- Cd4Hg2Se4TeS (space group Cm): r²SCAN (remark: doubtful: the gap is so narrow that the bands may be inverted) average electron effective mass 0.05 m_e
- BaRaCaSeO6 (space group F-43m): PBEsol+D3(BJ) (remark: without LO-TO splitting) highest-frequency Γ mode without LO–TO splitting 706 cm^-1